Calculated properties

Formula, Space group, Theory, Magnetic moment per atom [μ_B/atom]
TiVO4, I41md, r²SCAN+U, 0.17
CaNi3(CO3)4, R32, r²SCAN+U, 0.10
Sr2RhZrO6, C2/m, DFT-r2SCAN, 0.10
Sr2FeRhO6, R-3, r²SCAN+U, 0.70